When fluorite-type HgF2 is calculated with optB86b-vdW, the theoretical density is 9.11 g/cc and the E_compound − E_competing phases is -189 meV/atom.
We ran an independent-particle absorption spectrum (r2SCAN, shifted to HSE06's gap) on Br1 Cl1 Nb1 O1 (space group C2, monoclinic) (gap: HSE06, wavelength: 496, thickness: 500) and found that its theoretical blueshift of the optical absorption onset from the electronic band gap is 0.24 eV, its refractive index at 496 nm is 2.49 and its optical anisotropy Δn (496 nm) is 0.783.
When baddeleyite-type ScOF is calculated with HSE06, the magnetic moment is 0.0 μB/atom.
When F6 Si1 Sr1 (space group R-3m, rhombohedral) is calculated with r2SCAN, the magnetic moment is 0.0 μB/atom.
When Ge2 H1 Si1 (space group R-3m, rhombohedral) is calculated with DD-r2SCANH with spin-orbit coupling, the theoretical band gap is 1.5 eV.
When B2 S1 Se1 (space group P63mc, hexagonal) is calculated with r2SCAN, the formation enthalpy is -0.3 eV/atom.
When H1 Mg1 Rh1 (space group P4/mmm, tetragonal) is calculated with r2SCAN, the electrical resistivity due to phonon scattering at 300 K in the direction of highest conductivity, calculated with r²SCAN is 3.29 micro-ohm cm, the resistivity anisotropy ρ_max/ρ_min (r2SCAN) is 2.18, the phonon-limited resistivity at 77 K from the Ziman formula (r2SCAN) is 0.60 micro-ohm cm, the phonon-limited temperature coefficient of resistivity α (r2SCAN, 300 K) is 0.429 % per K, the r2SCAN Drude scattering time τ at 300 K is 27.6 fs and the r2SCAN plasma frequency is 5.86 eV.
We ran r2SCAN on Li5 O24 Ta5 W3 (space group R3, rhombohedral) and found that its theoretical band gap is 3.5 eV.
When As1 Ca1 Na1 (space group P4/nmm, tetragonal) is calculated with r2SCAN+rVV10, the average volume per atom is 24 Å3/atom.
When Ra2PtAu (space group Amm2) is calculated with isotropic Eliashberg theory in PBEsol, the superconducting transition temperature from isotropic Eliashberg theory is 0.0 K.
When K1 P2 Sb1 Se6 (space group P21, monoclinic) is calculated with r2SCAN+rVV10, the formation enthalpy is -0.4 eV/atom.
When At3 H3 Pt1 Rb2 (space group P31m, trigonal) is calculated with r2SCAN, static, by perturbation theory, the zero-frequency second-order non-linear optical coefficient d of the powder is 8.99 pm/V and the static-limit second-order nonlinear coefficient d for identical polarisations at the optimum orientation is 18.07 pm/V.
We ran PBEsol with the coupling to phonons on L12 PdPt3 and found that its linear specific heat coefficient is 26.18 mJ/(mol K²).
When Bi1 O4 Sc1 (space group Cmmm, orthorhombic) (start: r²SCAN) is calculated with G0W0@r2SCAN, the smallest direct quasiparticle gap from G0W0 on top of r2SCAN is 1.92 eV and the minimum direct gap minus fundamental gap from G0W0 on top of r2SCAN is 0.00 eV.
We ran r2SCAN+rVV10 on B2 Be1 Li1 (space group Cmcm, orthorhombic) and found that its magnetic moment is 0.0 μB/atom.
When hexagonal HgO is calculated with the Bethe-Salpeter equation (on r2SCAN's bands), the BSE-calculated electron–hole binding energy of the lowest-lying spin-singlet exciton is 0.281 eV and the energy of the lowest singlet exciton relative to the lowest triplet is 94.0 meV.
We ran r2SCAN+rVV10 on BaBr2Cl (space group C2/m) and found that its formation enthalpy is -2.1 eV/atom.
We ran r2SCAN+rVV10 on Ag2 Bi1 Cl6 Na1 (space group C2/m, monoclinic) and found that its average volume per atom is 25 Å3/atom.
We ran r2SCAN on Na3 O6 Sb1 Zr1 (space group R-3c, rhombohedral) and found that its theoretical band gap is 3.1 eV.
When Cl5 Hg4 Zr1 (space group Amm2, orthorhombic) is calculated with r2SCAN+D4, the formation enthalpy is -1.2 eV/atom.
We ran at 0 K, r2SCAN on C1 K1 N1 S1 (space group Cm, monoclinic) and found that its largest clamped electro-optic coefficient is 1.44 pm/V, its max. n³r^S is 7.1 pm/V and its clamped (n³r/ε)_max with ε along the field is 1.35 pm/V.
When O3 Te1 Tl2 (space group P3, trigonal) is calculated with r2SCAN, the m_e* is 0.73 m_e.
We ran r2SCAN+U on F5 Mn2 (space group P-1, triclinic) and found that its site magnetic moment (max.) is 4.11 μB, its volume magnetization μ_0M is 0.00 T and its energy advantage of parallel spin alignment over the best alternative arrangement is -6 meV per magnetic atom.
When Al2 As2 Sr1 (space group P63/mmc, hexagonal) (temperature: 300, grain: 50) is calculated with Boltzmann equation in PET-MAD, on a structure that the potential relaxed and DFT didn't, the mean LTC in 50 nm grains at 300 K from Boltzmann transport calculations using a machine-learned force field is 5.51 W/m·K.